vdW-DF2 predicts that LaIrSiP (space group P4/nmm) has a density of states within about 0.4 eV of the Fermi level of 0.344 states/eV per atom.
r2SCAN+SOC gives the (010) surface of Y6Bi3TeSe2 (space group C2/m) (19.2 Å film) a work function of 3.15 eV.
PET-OMat-S (machine-learned potential) predicts that Fe5As4 (space group Imm2) has an elastic Debye temperature of 382.2 K.
HISS gives a neutral Mo vacancy (site 2 of 2) in Hf2Mo4CN5 (space group C2) (36-atom cell) a density of states within about 0.4 eV of the Fermi level of 0.237 states/eV per atom.
mBEEF predicts that W substituting for Ti in ScTiO (space group P4/nmm) (1 in 8) has a density of states within about 0.4 eV of the Fermi level of 0.709 states/eV per atom.
DFT (PBEsol) gives Ta₆TiW₅(001) (space group Immm) (film thickness 13.6 Å) a surface energy of 3.06 J/m2.
DFT (PBEsol) predicts that Pt₂Ta(110) (space group I4/mmm) (film thickness 4.8 Å) has a density of states within about 0.2 eV of the Fermi level of 0.678 states/eV per atom.
DFT (PBEsol) predicts that Co3Pt2Ni4 (space group C2/m) has a calculated band gap of 0.00 eV.
HSE06 hybrid DFT gives Ag₂LaY(110) (space group Fm3̄m) (film thickness 7.8 Å) a work function of 3.01 eV.
rev-vdW-DF2 predicts that a 2D slab of ReS₄Sn (space group Pmma) (layer count 1) has a density of states within about 0.2 eV of the Fermi level of 0.421 states/eV per atom.
DFT (PBEsol) predicts that Zr3Ti3Ge2Si (space group P-62m) has a density of states within about 0.4 eV of the Fermi level of 0.734 states/eV per atom.
HSE06 hybrid DFT predicts that Ru substituting for In in AuIn2 (space group Fm-3m) (12.5% Ru) (remark: doubtful) has a net spin moment of the cell of 2.059 μB.
r2SCAN meta-GGA predicts that tetragonal double perovskite AgAuCl₆Cs₂(100) (film thickness 10.8 Å) has a surface energy of 0.17 J/m2.
Stillinger-Weber (force field) gives S₂Se₂TeZn₅ (space group P1) a bulk modulus of 79 GPa.
r2SCAN+D3(BJ) predicts that a sheet of NbMoS4 (space group Cm) (2 layers) has a cleavage energy of 0.52 J/m2.
HSE06 hybrid DFT gives AlTi₅Zn₂(100) (space group I4/mmm) (film thickness 7.9 Å) a calculated band gap of 0.00 eV.